First-principles data

crystal, space group, method, remark, result
Zn2ZrO4, No. 55, MS1, -, orientationally averaged effective hole mass (harmonic average) 1.558 m0
Sr2ScO3Cl, No. 129, r²SCAN+D3(BJ)-ATM, -, orientationally averaged effective hole mass (harmonic average) 1.706 m0
LiCa2AgCl6, No. 146, r²SCAN, doubtful, orientationally averaged effective hole mass (harmonic average) 3.995 m0
Zn4Pb2Se4TeS, No. 8, rMS-RPBEl, -, orientationally averaged effective hole mass (harmonic average) 0.861 m0
MgZn5Se2Te4, No. 156, GGA-PBEsol, -, orientationally averaged effective hole mass (harmonic average) 0.258 m0; G_VRH 21.59 GPa; VRH-averaged elastic modulus E 56.76 GPa; c11 83.14 GPa; c12 38.93 GPa
AlGaTe5, I-4, PBEsol+D3(BJ), doubtful, orientationally averaged effective hole mass (harmonic average) 0.458 m0
Al6C3TeS2, No. 5, vdW-DF2, doubtful: the gap is so narrow that the bands may be inverted, orientationally averaged effective hole mass (harmonic average) 0.403 m0
Li4BaP2, No. 166, r²SCAN, -, orientationally averaged effective hole mass (harmonic average) 0.529 m0
RbKCdTe2, I-4m2, WC, -, orientationally averaged effective hole mass (harmonic average) 0.460 m0
GaAlPSb, No. 17, TASK, -, orientationally averaged effective hole mass (harmonic average) 0.230 m0
CsK2BiF6, No. 146, GGA-PBEsol, doubtful, orientationally averaged effective hole mass (harmonic average) 3.558 m0
Ba3SSe2, No. 71, LDA, -, orientationally averaged effective hole mass (harmonic average) 0.464 m0
Ga6AlN7, No. 160, r²SCAN, -, orientationally averaged effective hole mass (harmonic average) 0.496 m0
NaIn3P2Te2, No. 115, GGA-PBEsol, doubtful: the gap is so narrow that the bands may be inverted, orientationally averaged effective hole mass (harmonic average) 0.834 m0
PbAg2SiS3Se, No. 1, AM05, -, orientationally averaged effective hole mass (harmonic average) 0.582 m0
GaAl2As2P, No. 119, r²SCAN, -, orientationally averaged effective hole mass (harmonic average) 0.266 m0